When a Zn atom (bonded to 4 O; 3.19 Å from the defect) at interstitial H (charge +1; as a hydroxyl; nearest metals Zn at 2.5 Å, In at 2.5 Å, Zn at 2.8 Å, In at 2.8 Å and Zn at 2.8 Å) in amorphous InGaZnO_x (In/Ga/Zn molar ratio 1/3/6) is calculated with r2SCAN meta-GGA (remark: not checked against measurements; a learned potential made the glass; without the cell's charged background, about 0.2 eV higher per unit of positive charge; with the core hole its sign may differ), the Zn 1s binding energy shift in the initial-state approximation, relative to the Zn mean in the pristine film is -0.25 eV and the Zn 1s binding energy shift without final-state effects, relative to the same atom in the absence of the defect is 0.15 eV.

We ran transition-state theory on rev-vdW-DF2//r²SCAN+rVV10 (no better than guessing on published processes) on the initial uptake of RuO4 after the inhibitor benzotriazole (100 Pa; a full layer wherever it stays) on bare Ru(0001) versus methylated amorphous SiO2 (a model of SiOCH), with 2.8 Si-CH3 and 1.4 OH per nm² (precursor pressure of 10 Pa) (remark: this method missed its lab check on sticking probabilities; first steps on ideal surfaces, not a film's selectivity; one patch of a glass that a learned potential made; the slab may have a lower form; this approach missed its lab check on selectivity; uptake on Ru(0001) may be too high; uptake on SiOCH may be too low) and found that its lg of the substrate-to-substrate uptake rate ratio, Ru(0001) divided by SiOCH, T = 150 °C is 13.8, its lg of the substrate-to-substrate uptake rate ratio, Ru(0001) divided by SiOCH, T = 250 °C is 11.9 and its lg of the substrate-to-substrate uptake rate ratio, Ru(0001) divided by SiOCH, T = 350 °C is 10.6.

When solid HfI4 (chain structure, space group C2/c, 4 formula units per primitive cell) is calculated with rev-vdW-DF2 (remark: this method missed its lab check on differences between like compounds; melting and decomposition are ignored; the crystal's vibrations may need more k-points; this functional's sublimation energies depend on the pseudopotentials), the log10 of the 25 °C saturation vapor pressure in Pa is -5.5, the log10 of the 150 °C saturation vapor pressure in Pa is 0.5, the log10 of the 200 °C saturation vapor pressure in Pa is 2.0, the log10 of the 250 °C saturation vapor pressure in Pa is 3.2 and the subl. temp. (VP = 1 mmHg) is 476 K.

We ran r²SCAN+rVV10//rev-vdW-DF2 on Al(CH3CH(CH2)CH3)3Cl adsorbed on Al/Co-terminated CoAl(110) (remark: the same calculation in rev-vdW-DF2 missed its lab check; the slab's lower magnetic state isn't used) and found that its ΔE_f [Al(s), CH4(g), HCl(g), H2(g) reference] is 5.62 eV.

When the reaction Si-CH3 + HF → Si-F + CH4 of one molecule with one Si-CH3 bond in Si30C10O55H30 supercell representing OSG (SiCOH) with 1 terminal methyl per 3 Si (at one 1.83 Å bond picked for a low transition state, with the attacked Si bonded to 3 O and 1 C, and the leaving C to 3 H and 1 Si at angles of 109°, 111° and 113° to the bond, before the molecule comes) is calculated with r²SCAN+rVV10 (remark: the glass is a bond-switching model), the Bader charge on the attacked Si atom is 3.15 e and the atoms-in-molecules (AIM) net charge of the leaving carbon is -0.81 e.

When AlMe2(OiPr) adsorbed on β-Si3N4(0001) with 6.0 NH2 and 6.0 NH per nm² (not dissociated, surface concentration 0.67E14 cm-2) is calculated with r²SCAN+rVV10, the q_ads (Bader, net) is -0.01 e and the adsorption-induced change in vacuum level, ΔE_vac is 0.78 eV.

We ran transition-state theory on r²SCAN+rVV10 on the etch step (*O)3SiF + NH3(g) → (*O)2SiF(NH2) + *OH (NH3 breaking the Si-O back bond) on a-SiO2 surface with OH coverage of 4.1 nm⁻² (attack on the 1.61 Å bond of the Si with pre-reaction bonds to F (1.58 Å) and O (1.60, 1.61, 1.63 Å), in a cell of 1.45 nm²) (remark: this method missed its lab check on barriers; a higher saddle may lie on the way; one patch of a glass that a learned potential made; one site of one small amorphous model; the reference surface relaxed to a lower form; the surface is metastable, as it has a lower form) and found that its log10 of the reaction rate per free site in s⁻¹ from the gas phase at 1 Torr and 250 °C is -3.0, its log10 of the reaction rate per free site in s⁻¹ from the gas phase at 1 Torr and 600 °C is -1.1, its base-10 logarithm of the first-order rate constant in s⁻¹ for reaction of the adsorbed reactant at 25 °C is -6.6, its base-10 logarithm of the first-order rate constant in s⁻¹ for reaction of the adsorbed reactant at 250 °C is 1.3 and its base-10 logarithm of the first-order rate constant in s⁻¹ for reaction of the adsorbed reactant at 600 °C is 5.4.

We ran r²SCAN+rVV10 on a substrate-free ZrO2 film 2 cation layers thick, cut parallel to the (001) plane of the non-polar Pbcn crystal (pristine surface, indexed using lattice parameters 5.0, 5.6 and 5.2 Å) (remark: not checked against measurements; the Pbcn crystal isn't quite a minimum; the film left that phase as it relaxed, and what it became depends on the search) and found that its mean cation–O bond length for 2-coordinate O at the surface is 2.04 Å, its average Bader charge on surface O atoms bonded to 2 cations is -1.30 e, its mean cation–O bond length for 3-coordinate O at the surface is 2.07 Å and its average Bader charge on surface O atoms bonded to 3 cations is -1.31 e.

We ran PBE0-D3(BJ)//ωB97X-D3(BJ) on the reaction PtBr2(CO)2(g) + e⁻ → PtBr(CO)2(g) + Br⁻(g) (remark: not checked against measurements) and found that its minimum energy thermochemically required for the reaction at 0 K is -0.41 eV.

When wz-GaN with a cation-site Gd concentration of 16.7% ((0001)-oriented film at -3% biaxial strain, single Ga40Gd8N48 special quasirandom structure, monodomain) is calculated with r²SCAN+rVV10 (remark: not checked against measurements), the elastic stiffness constant C11 is 313 GPa, the elastic stiffness constant C12 is 162 GPa, the elastic stiffness constant C13 is 125 GPa, the elastic stiffness constant C33 is 340 GPa and the elastic stiffness constant C44 is 61 GPa.

We ran transition-state theory on rev-vdW-DF2//r²SCAN+rVV10 (no better than guessing on published processes) on the initial uptake of Mo(CO)6 after the inhibitor butylamine (100 Pa; a full layer wherever it stays) on bare Mo(110) versus amorphous SiO2 with 4.1 OH per nm² (precursor at 10 Pa) (remark: this method missed its lab check on sticking probabilities; first steps on ideal surfaces, not a film's selectivity; one patch of a glass that a learned potential made; the slab has a lower form; this approach missed its lab check on selectivity) and found that its lg of the substrate-to-substrate uptake rate ratio, Mo(110) divided by SiO2, T = 150 °C is -35.5.

We ran DFT (PBEsol) on the solute Si on the (111) surface of Cu (Fm-3m) (unreconstructed, with the B step (close-packed, with a triangular microfacet), on the vicinal (332) surface with terraces 11.7 Å wide, one Si per 7.6 Å of step, with Si in place of a step-edge Cu atom) and found that its height relative to the unrelaxed step edge is -0.17 Å, its lateral offset from the unrelaxed step edge toward the lower terrace is -0.17 Å and its minimum Si-Cu distance is 2.39 Å.

When CF2O* → CF2* + O* on Co(0001) is calculated with optB88-vdW//rev-vdW-DF2 (remark: the same calculation in rev-vdW-DF2 missed its lab check), the forward activation barrier from the adsorbed reactant is 0.65 eV and the transition-state energy referenced to the vapour-phase reactant is 0.09 eV.

We ran r²SCAN+rVV10//rev-vdW-DF2 on the reaction of adsorbed cyclo[CCCH2CH2CHCHCHCH2] with adsorbed O to adsorbed cyclo[CCCH2CH2CCHCHCH2] and OH on Rh(211) (remark: not checked against measurements; the slab's lower magnetic state isn't used) and found that its reaction energy at infinite separation of the adsorbed species is 0.12 eV.

We ran CCSD(T)//ωB97X-D3(BJ) on the gas-phase reaction e + AsBr2 → AsBr + Br⁺ + 2e (remark: not checked against measurements) and found that its minimum energy thermochemically required for the reaction at 0 K is 14.16 eV.

We ran LAK on r²SCAN geometries on an O atom (neighbours Ga at 1.82 Å (which has 4 O), In at 2.11 Å (5 O), In at 2.14 Å (4 O); 3.98 Å from the defect) at an O vacancy holding one H (charge 0; as H on metal; the missing O was bonded to 1 In, 1 Ga and 1 Zn; nearest metals Ga at 1.8 Å, In at 2.1 Å, Zn at 2.5 Å, Ga at 2.9 Å and Zn at 3.1 Å) in amorphous In-Ga-Zn oxide (In:Ga:Zn = 1:2:1) (remark: not checked against measurements; a learned potential made the glass; it may ionize in a larger cell; this form is never the stable one in HSE06) and found that its contact hyperfine parameter for O-17 is -103 MHz, its ¹⁷O HFC tensor principal value of least magnitude is -95.0 MHz, its ¹⁷O hyperfine tensor eigenvalue of second-largest magnitude is -96.0 MHz and its ¹⁷O hyperfine principal value (largest in magnitude) is -120 MHz.

We ran r²SCAN-D4//PBE0-D3(BJ) on the gas-phase reaction Se(OEt)2 → SeH(OEt) + MeCHO (remark: not checked against measurements) and found that its enthalpy of activation at 298 K (one step) is 153.5 kJ/mol.

We ran rev-vdW-DF2 on r²SCAN+rVV10 geometries on lone copper adatom on suspended monolayer 1H-MoSe2 with one Mo and three of its coordinating Se atoms missing, cut from the upper surface (remark: the same calculation in r2SCAN+rVV10 missed its lab check) and found that its maximum binding energy over all sites, relative to the free atom (positive = bound) is 3.53 eV, its saddle-point energy for permeation relative to the free atom is -3.46 eV, its lowest-energy-site energy with respect to an adatom on the pristine monolayer is -2.30 eV and its relative energy of the pass-through transition state (zero: adatom on pristine sheet) is -2.24 eV.

When a sulfur–molybdenum divacancy (V_S–V_Mo) in 2H-molybdenum disulfide (2H polytype, at the measured lattice, charge 0, atom: S with 2 Mo at 2.28 Å, part of the defect) is calculated with r²SCAN ΔSCF (remark: such values missed their lab check, which had only other elements; less sure, as charge may have moved towards the hole), the S 2p binding energy shift with respect to the pristine bulk is 0.06 eV and the final-state relaxation contribution to the S 2p BE shift from the perfect-lattice value is -0.20 eV.

We ran HSE06 ΔSCF on r²SCAN+rVV10 geometries on an N atom (in C6H18N3Zr; bonded to 2 C and Zr) of the adsorbed product of the step O-H* + Zr(NMe2)4 → O-Zr(NMe2)3* + HNMe2 on hydroxylated monoclinic HfO2(-111), with 2.3 terminal OH and 2.3 bridging OH per nm² (coverage 0.76 per nm²) (remark: not checked against measurements; the product may have lower forms) and found that its ΔE_b(N 1s) vs. gas-phase Zr[N(CH3)2]4 (N bonded to 2 C and Zr) is -0.14 eV.

When gaseous GaCl2(C2H4) (name: dichloro(ethylene)gallium) is calculated with ωB97M-V//ωB97X-D3(BJ) (remark: not checked against measurements), the AIE is 7.08 eV.

When Ti in place of one Si atom 0.3 Å below the Ni/Si-terminated NiSi(111) surface (axes b < a < c, Ti relaxes off the site) is calculated with rev-vdW-DF2, the perpendicular height of titanium measured from the outermost atoms of the clean surface is -0.16 Å, the displacement Δr of Ti from its nominal lattice site is 0.82 Å, the Ti–Ni nearest-neighbour distance is 2.35 Å, the Ti–Si nearest-neighbour distance is 2.68 Å, the partial charge on Ti from Bader analysis is 1.24 e and the maximum relaxation distance of any host atom is 0.25 Å.

When the reaction Ru(PhEt)(Et-chd) → Ru(PhEt)* + Et-chd* (Ru(PhEt)(Et-chd) = (1-ethyl-1,4-cyclohexadiene)(ethylbenzene)ruthenium) at a full inhibitor layer of acetylacetone (enol) (bound by Hacac → C5H7O2* + ½ H2; 2.5 per nm²) on Ru(0001) (clean surface) (surface cell area 1.57 nm², p = 10 Pa) is calculated with transition-state theory on r²SCAN+rVV10 (remark: not checked against measurements; from a constrained structure, not a true saddle; the inhibitors move aside, over an unknown barrier; with estimated vibrations), the log10 of the prefactor of the reaction from the adsorbed state in s⁻¹ at 250 °C is 15.0 and the log k (base 10, k in s⁻¹) for the surface reaction from the adsorbed state at 250 °C is -23.7.

We ran ωB97M-V without VV10//ωB97X-D3(BJ) on gaseous NiI2 (name: nickel diiodide) and found that its permanent electric dipole moment is 0.00 D.

We ran r²SCAN+rVV10 on the tetragonal P42/nmc phase of Hf0.5Zr0.5O2 with Al (12.5% of cation sites) and Ti (6.25% of cation sites), charge-balanced by vacancies on 3.12% of the O sublattice (fully relaxed Hf13Zr13Al4Ti2O62 supercell, one special quasi-random structure) and found that its volume/cation is 32.83 Å3.

When Ca on W's site in 2H-WSe2 (P63/mmc) (with the pure elements as reservoirs) is calculated with r²SCAN+rVV10 with HSE06 band edges (remark: not checked against measurements), the formation energy with the Fermi level at midgap is 1.13 eV and the favored charge state for the Fermi level at the gap center is -1 e.

When the bcc Mo(110) / 15.5 O atoms per nm² / fcc Cu(111) junction (listed from the bottom up, matched at 11:14 surface cells, strained by up to 1.7%, each crystal's close-packed rows turned from the last one's by 4°) is calculated with r2SCAN meta-GGA (remark: this method missed its lab check; an idealized interface; the parted faces rebuild), the W_sep at the weakest cut is 1.35 J m⁻².

When the gas-phase reaction Al(CH3CH(CH3)O)(CH3)2 + SiH(OSiH3)3 → Al(Si(OSiH3)3)(CH3)2 + CH3CH(CH3)OH (second reactant: a molecular model of a hydride; surface modeled: silica) is calculated with PBE0-D3(BJ)//ωB97X-D3(BJ) (remark: not checked against measurements; another of the model's groups binds in the highest saddle, which may lie too low), the TS enthalpy at 298 K relative to separated reactants (singlet pathway, step 2 of 2) is 98.3 kJ/mol.

We ran scalar-relativistic r²SCAN on the C–Se pair (neutral atoms, isolated) (lowest electronic state found, classical scattering, repulsive part of the potential, Se projectile on a stationary C target, lab-frame energy) (remark: not checked against measurements) and found that its −(1/N)(dE/dx)_n at E = 757 eV is 410 eV Å², its −(1/N)(dE/dx)_n at E = 2272 eV is 681 eV Å², its −(1/N)(dE/dx)_n at E = 7575 eV is 1030 eV Å² and its −(1/N)(dE/dx)_n at E = 22725 eV is 1300 eV Å².

When an O atom (bonded to 4 In; 3.05 Å from the defect) at an O vacancy holding two H (charge +2; as one H on metal and a hydroxyl; the missing O was bonded to 4 In; nearest metals In at 2.1 Å, In at 2.5 Å, In at 2.8 Å, In at 2.9 Å and In at 3.5 Å) in amorphous form of In2O3 is calculated with r2SCAN meta-GGA (remark: such values missed their lab check; a learned potential made the glass), the ¹⁷O quadrupolar coupling constant C_Q is 1.65 MHz and the EFG tensor asymmetry is 0.62.

We ran harmonic transition-state theory on r²SCAN+rVV10//rev-vdW-DF2 on the reaction Ta(N(CH3)2)* → Ta(CH3NCH2)* + H* on N-terminated ε-TaN(10-11) (remark: the same calculation in rev-vdW-DF2 missed its lab check on barriers; the barrier may be too low, as DFT didn't follow the whole path) and found that its base-10 logarithm of the forward reaction rate constant in s⁻¹ at 200 °C is 8.4, its base-10 logarithm of the forward reaction rate constant in s⁻¹ at 300 °C is 9.1, its base-10 logarithm of the forward reaction rate constant in s⁻¹ at 400 °C is 9.6 and its lg(k_rev/s⁻¹) at 300 °C, site-normalised, unit coverages is -0.8.

We ran detailed balance with unit sticking on rev-vdW-DF2 on surface-bound Al(CH3CH(CH2)CH3)F2 on RhAl (110), Al/Rh-terminated (remark: this method missed its lab check on binding energies) and found that its log10(k_d/s⁻¹) for desorption at 200 °C is -2.5, its log10(k_d/s⁻¹) for desorption at 300 °C is 1.1 and its log10(k_d/s⁻¹) for desorption at 400 °C is 3.6.